| compound | space group | case | method | remark | result |
|---|---|---|---|---|---|
| tetragonal FeRhNi₆ | P4/mmm, No. 123 | Ru_Fe defect, 1 out of 4 | PBEsol | - | lattice parameter along the a axis 5.011 Å; c lattice constant 3.524 Å; ⟨dNN⟩ (dopant site, 12-fold coordination) 2.508 Å; relative change in volume per atom 0.557 % |
| monoclinic Pd₃NiGe₄ | Pm, No. 6 | - | r2SCAN | - | lattice parameter along the a axis 5.647 Å; length of lattice vector b 3.552 Å; c lattice constant 6.169 Å; crystallographic density Dx 8.971 g/cc; mean distance to the closest neighbouring atom 2.445 Å; lattice angle β of the conventional cell 90.06 degrees |
| tetragonal Ca₂PtZn₃Ga₄ | P4̄m2, No. 115 | Na_Ca defect, 1 out of 8 | r2SCAN | - | lattice parameter along the a axis 4.194 Å; c lattice constant 10.66 Å; ⟨dNN⟩ (dopant site, 16-fold coordination) 3.297 Å; relative change in volume per atom -0.104 % |
| monoclinic ordered Sc₀.₈₇₅Ga₀.₁₂₅N | C2/m, No. 12 | O_N defect (site 2 of 4), 1 out of 24 | r2SCAN | - | lattice parameter along the a axis 13.86 Å; length of lattice vector b 3.152 Å; c lattice constant 10.44 Å; ⟨dNN⟩ (dopant site, 6-fold coordination) 2.289 Å; relative change in volume per atom -0.148 % |
| triclinic CaAsSe₃ | P1, No. 1 | Si_As defect (site 1 of 2), 1 out of 6 | PBEsol | - | lattice parameter along the a axis 5.744 Å; length of lattice vector b 5.839 Å; c lattice constant 8.123 Å; ⟨dNN⟩ (dopant site, 3-fold coordination) 2.323 Å; relative change in volume per atom 0.633 % |
| BaHfAs2O8 | P-3 | Bi substituting for As, 16.7% Bi | HSE06 | - | lattice parameter along the a axis 5.492 Å; c lattice constant 7.588 Å; ⟨dNN⟩ (dopant site, 4-fold coordination) 1.971 Å; relative change in volume per atom 3.566 % |
| tetragonal Sr₄Bi₂S | I4/mmm, No. 139 | - | HSE06 | - | lattice parameter along the a axis 5.500 Å; c lattice constant 17.54 Å; crystallographic density Dx 5.013 g/cc; mean distance to the closest neighbouring atom 3.012 Å; mean interatomic distance between strontium and its 2 nearest neighbouring atoms 2.979 Å |
| rhombohedral Cu₂Cr₃SbS₈ | R3̄m, No. 166 | Ag_Cu defect, 1 out of 4 | PBEsol | - | lattice parameter along the a axis 6.941 Å; c lattice constant 17.76 Å; ⟨dNN⟩ (dopant site, 4-fold coordination) 2.413 Å; relative change in volume per atom 2.130 % |
| tetragonal Co₆AlGe | P4/mmm, No. 123 | - | r2SCAN | - | lattice parameter along the a axis 3.997 Å; c lattice constant 5.658 Å |
| Ta₄PtNi | - | (101) surface slab, slab thickness of about 8 Å | PBEsol | - | lattice parameter along the a axis 6.251 Å; length of lattice vector b 8.005 Å; mean distance to the closest neighbouring atom 2.540 Å; vertical distance between the top and bottom atoms 6.289 Å |
| Pd5Au4Ag2 | P-1 | Cu substituting for Ag, 1 in 6 | r2SCAN | - | lattice parameter along the a axis 4.898 Å; length of lattice vector b 4.927 Å; c lattice constant 7.473 Å; ⟨dNN⟩ (dopant site, 12-fold coordination) 2.797 Å; relative change in volume per atom -0.929 % |
| rhombohedral Ca₄Ni | R3̄m, No. 166 | Co_Ni defect, 1 out of 7 | r2SCAN | - | lattice parameter along the a axis 7.874 Å; c lattice constant 9.653 Å; ⟨dNN⟩ (dopant site, 6-fold coordination) 2.755 Å; relative change in volume per atom -0.354 % |
| orthorhombic CsKAgSb | Ama2, No. 40 | - | r2SCAN | - | lattice parameter along the a axis 6.607 Å; length of lattice vector b 8.459 Å; c lattice constant 11.13 Å; crystallographic density Dx 4.288 g/cc; mean distance to the closest neighbouring atom 3.219 Å; shortest nearest-neighbor distance 2.698 Å |
| Zr2Se | P63/mmc | - | r2SCAN | - | lattice parameter along the a axis 3.510 Å; c lattice constant 12.34 Å |
| Hf₂Ni₂Ga | - | (101) surface slab, film thickness ~12 Å, plane indexed on the ordered lattice | PBEsol | - | lattice parameter along the a axis 6.861 Å; length of lattice vector b 7.603 Å; mean distance to the closest neighbouring atom 2.496 Å; vertical distance between the top and bottom atoms 10.96 Å |
| hexagonal Hf₅Si₃ | P6₃/mcm, No. 193 | Sc_Hf defect (15-fold site), 5% Sc doping | r2SCAN | - | lattice parameter along the a axis 7.863 Å; c lattice constant 5.494 Å; ⟨dNN⟩ (dopant site, 15-fold coordination) 3.191 Å; relative change in volume per atom 0.298 % |
| triclinic CuCo₂As₂O₈ | P1̄, No. 2 | - | r2SCAN | - | lattice parameter along the a axis 5.045 Å; length of lattice vector b 5.314 Å; c lattice constant 6.651 Å |
| luzonite Cu₃AsS₄ | - | Co_Cu defect (site 1 of 2), 1 out of 15 | r2SCAN | - | lattice parameter along the a axis 5.282 Å; c lattice constant 10.40 Å; ⟨dNN⟩ (dopant site, 4-fold coordination) 2.124 Å; relative change in volume per atom 0.126 % |
| orthorhombic InGa₅P₆ | Pmm2, No. 25 | - | r2SCAN | - | lattice parameter along the a axis 3.903 Å; length of lattice vector b 11.74 Å; c lattice constant 5.524 Å |
| tetragonal Co₃GaAl₂ | P4/mmm, No. 123 | - | PBEsol | - | lattice parameter along the a axis 2.830 Å; c lattice constant 8.471 Å; crystallographic density Dx 7.353 g/cc; mean distance to the closest neighbouring atom 2.447 Å; shortest nearest-neighbor distance 2.445 Å |
| trigonal HfMoN | P3m1, No. 156 | C_N defect, 1 out of 9 | r2SCAN | - | lattice parameter along the a axis 3.144 Å; c lattice constant 4.814 Å; ⟨dNN⟩ (dopant site, 6-fold coordination) 2.180 Å; relative change in volume per atom 0.265 % |
| NiAl2O4 | I41/amd | Au substituting for Al, 1 in 8 | PBEsol | - | lattice parameter along the a axis 5.714 Å; c lattice constant 8.327 Å; ⟨dNN⟩ (dopant site, 6-fold coordination) 2.185 Å; relative change in volume per atom 3.345 % |
| AgCu2MnSe4 | I-42m | Ni substituting for Mn, 1 in 4 | r2SCAN | - | lattice parameter along the a axis 5.645 Å; c lattice constant 11.05 Å; ⟨dNN⟩ (dopant site, 4-fold coordination) 2.284 Å; relative change in volume per atom -1.290 % |
| orthorhombic WTiV₂O₈ | Cmmm, No. 65 | Ta_V defect, 1 out of 4 | r2SCAN | - | lattice parameter along the a axis 6.561 Å; length of lattice vector b 6.644 Å; c lattice constant 5.918 Å; ⟨dNN⟩ (dopant site, 6-fold coordination) 1.984 Å; relative change in volume per atom 2.569 % |
| Hf₂PtSe₃Te₃ | - | 2D slab | r2SCAN | - | lattice parameter along the a axis 3.885 Å; length of lattice vector b 19.68 Å; vertical distance between the top and bottom atoms 3.618 Å |
| rhombohedral SrNbO₃ | R3̄m, No. 166 | - | r2SCAN | - | lattice parameter along the a axis 5.710 Å; c lattice constant 6.996 Å; crystallographic density Dx 5.763 g/cc; mean distance to the closest neighbouring atom 2.186 Å; mean interatomic distance between strontium and its 12 nearest neighbouring atoms 2.855 Å |
| cubic copper selenophosphate | P4̄3m, No. 215 | I_Se defect, 1 out of 16 | r2SCAN | - | lattice parameter along the a axis 5.525 Å; ⟨dNN⟩ (dopant site, 4-fold coordination) 2.747 Å; relative change in volume per atom 2.764 % |
| tetragonal V₅MoFe₂ | I4/mmm, No. 139 | Co_Fe defect, 12.5% Co doping | r2SCAN | doubtful | lattice parameter along the a axis 5.912 Å; c lattice constant 5.982 Å; relative change in volume per atom 3.983 % |
| monoclinic Ag₄CdGe₂S₇ | Cc, No. 9 | Zn_Ge defect (site 2 of 2), 1 out of 4 | r2SCAN | - | lattice parameter along the a axis 17.47 Å; length of lattice vector b 6.829 Å; c lattice constant 10.61 Å; ⟨dNN⟩ (dopant site, 4-fold coordination) 2.321 Å; relative change in volume per atom -0.394 % |
| rhombohedral Ti₅Al₂N₃ | R3̄m, No. 166 | - | r2SCAN | - | lattice parameter along the a axis 2.978 Å; c lattice constant 48.20 Å |
| rhombohedral KLaIn₂Cl₆ | R3, No. 146 | Br_Cl defect (site 2 of 2), 1 out of 18 | PBEsol | - | lattice parameter along the a axis 7.806 Å; c lattice constant 19.42 Å; ⟨dNN⟩ (dopant site, 4-fold coordination) 3.119 Å; relative change in volume per atom 0.774 % |
| Ti₂GaC MAX phase | - | Sc_Ti defect, 1 out of 16 | r2SCAN | - | lattice parameter along the a axis 3.083 Å; c lattice constant 13.40 Å; ⟨dNN⟩ (dopant site, 3-fold coordination) 2.247 Å; relative change in volume per atom 1.287 % |